Calculated properties

When a neutral Na vacancy (4-fold site) in BrHNa2O (space group #11) (30-atom supercell) is calculated with HSE (remark: doubtful), the net spin moment of the cell is 1 μB.

When the (110) facet of CrPt5 (space group #123) (thickness t = 3.8 Å) is calculated with GGA-PBEsol, the surface energy is 2.45 J/m2.

When ordered Zr0.625Ti0.375N (space group #123) is calculated with r²SCAN, the density of states within about 0.4 eV of the Fermi level is 0.373 states/eV per atom.

We ran HSE on substitutional O on the N site in Hf2InN (space group #166) (1 in every 7 substituted) and found that its density of states within about 0.4 eV of the Fermi level is 0.316 states/eV per atom.